Computed values

[RPBE + transition-state theory with a kT/h prefactor] regular Si-N bond near the interface of nitrided SiO2 on Si0.75Ge0.25(110) strained to Si, 0.2 Å into the amorphous SiO2 from interface 1, total charge 0, reaction: Si-N + H2 → Si-H + H-N (remark: one path at one site in one model; may include a change elsewhere in the stack; not checked against measurements): log10 of the zero-point-energy-corrected forward reaction frequency in Hz (s⁻¹) at 125 °C = 0.7, log10 of the zero-point-energy-corrected forward reaction frequency in Hz (s⁻¹) at 400 °C = 5.9, log10(k_rev/s⁻¹) with zero-point energy correction at 125 °C = -7.8, log10(k_rev/s⁻¹) with zero-point energy correction at 400 °C = 0.9
[r²SCAN+rVV10 + transition-state theory with a kT/h prefactor] SiO2 on Si(001) (model 3), Si dangling bond (backed by three Si, a centre of the Pb family) near the interface, 0.9 Å into the Si from interface 1, total charge 0, reaction: Si-H + H′2 → Si-H′ + HH′ (remark: one path at one site in one model; the same calculation in HSE06 missed its lab check): log10 of the zero-point-energy-corrected forward reaction frequency in Hz (s⁻¹) at 125 °C = -19.0, log10 of the zero-point-energy-corrected forward reaction frequency in Hz (s⁻¹) at 400 °C = -5.7, log10(k_rev/s⁻¹) with zero-point energy correction at 125 °C = -17.3, log10(k_rev/s⁻¹) with zero-point energy correction at 400 °C = -4.7
[RPBE + transition-state theory with a kT/h prefactor] SiO₂ on Si₀.₅Ge₀.₅(001) pseudomorphic to Si, Si dangling bond (backed by two Si and one Ge, a centre of the Pb family) near the interface, 0.9 Å into the Si0.5Ge0.5 from interface 1, total charge 0, reaction: Si-H → bare Si + H in a nearby bond (remark: one path at one site in one model; more than one step, with one saddle converged; the same calculation in HSE06 missed its lab check): log10 of the zero-point-energy-corrected forward reaction frequency in Hz (s⁻¹) at 125 °C = -15.5, log10 of the zero-point-energy-corrected forward reaction frequency in Hz (s⁻¹) at 400 °C = -3.7
[r²SCAN + transition-state theory with a kT/h prefactor] regular Si-O bond near the a-Al₂O₃/a-SiO₂ interface, 0.4 Å into the amorphous Al2O3 from interface 1, total charge 0, reaction: Si-O + H2O → Si-OH + H-O (remark: one path at one site in one model; not checked against measurements): log10 of the zero-point-energy-corrected forward reaction frequency in Hz (s⁻¹) at 125 °C = -20.3, log10 of the zero-point-energy-corrected forward reaction frequency in Hz (s⁻¹) at 400 °C = -6.5, log10(k_rev/s⁻¹) with zero-point energy correction at 125 °C = -11.1, log10(k_rev/s⁻¹) with zero-point energy correction at 400 °C = -1.1
[HSE06 + transition-state theory with a kT/h prefactor] an N dangling bond (backed by two Si) near the interface of Si4O5N2 on Si(001), 3.7 Å into the amorphous Si4O5N2 from interface 2, total charge +1, reaction: N-H → bare N + H on a nearby anion (remark: one path at one site in one model; a carrier stays in the bands, so the reacting atoms have another charge; not checked against measurements): log10 of the zero-point-energy-corrected forward reaction frequency in Hz (s⁻¹) at 125 °C = -23.4, log10 of the zero-point-energy-corrected forward reaction frequency in Hz (s⁻¹) at 400 °C = -8.3
[r²SCAN + transition-state theory with a kT/h prefactor] near-interfacial V_O in model 2 of an amorphous HfO₂/SiO₂ bilayer, both layers amorphous, 5.4 Å into the amorphous HfO2 from interface 1, total charge 0, reaction: among the atoms of the O vacancy + H2, a step that breaks Hf-H, Hf-H, Hf-H and Hf-O and forms Hf-H, Hf-H, Hf-O, Hf-H and Hf-O (remark: one path at one site in one model; a more direct path may be much lower; not checked against measurements): log10 of the zero-point-energy-corrected forward reaction frequency in Hz (s⁻¹) at 125 °C = -1.6, log10 of the zero-point-energy-corrected forward reaction frequency in Hz (s⁻¹) at 400 °C = 4.6, log10(k_rev/s⁻¹) with zero-point energy correction at 125 °C = -1.6, log10(k_rev/s⁻¹) with zero-point energy correction at 400 °C = 4.5
[r²SCAN+rVV10 + transition-state theory with a kT/h prefactor] a Si dangling bond (backed by three Si) near the interface of HfSiO4 on Si(001), 0.6 Å into the Si from interface 1, the upper (001) face of Si against HfSiO4, total charge 0, reaction: Si-H + HF → Si-F + H2 (remark: one path at one site in one model; not checked against measurements): log10 of the zero-point-energy-corrected forward reaction frequency in Hz (s⁻¹) at 125 °C = -2.0, log10 of the zero-point-energy-corrected forward reaction frequency in Hz (s⁻¹) at 400 °C = 4.3, log10(k_rev/s⁻¹) with zero-point energy correction at 125 °C = -6.9, log10(k_rev/s⁻¹) with zero-point energy correction at 400 °C = 1.4
[r²SCAN + transition-state theory with a kT/h prefactor] non-defective In-O bond near the Al₂O₃-on-In₀.₅Ga₀.₅As(001) interface (cation-terminated), 0.5 Å into the amorphous Al2O3 from interface 1, the upper cation-terminated (001) face of In0.5Ga0.5As against Al2O3, total charge 0, reaction: among the atoms of In-O + H2, a step that breaks As-In, As-In, Ga-O, In-O and H-H and forms In-O, In-O, Ga-H and O-H (remark: one path at one site in one model; a more direct path may be much lower; not checked against measurements): log10 of the zero-point-energy-corrected forward reaction frequency in Hz (s⁻¹) at 125 °C = 6.6, log10 of the zero-point-energy-corrected forward reaction frequency in Hz (s⁻¹) at 400 °C = 9.4